First-principles data

At the DFT (r2SCAN) level, substitutional B on the Ga site paired with substitutional As on the N site in wurtzite GaN (P6₃mc, No. 186) (charge +2, C1 symmetry, local vibrational mode: the 2nd highest of 8) shows a share of the mode's kinetic energy (on the defect's B) of 0.68, a share of the mode's kinetic energy (on an N 1.55 Å from the defect's B) of 0.15, a share of the mode's kinetic energy (on an N 1.54 Å from the defect's B) of 0.07, a share of the mode's kinetic energy (on an N 1.53 Å from the defect's B) of 0.04 and an angle of the motion from the c axis (for the defect's B) of 52 degrees.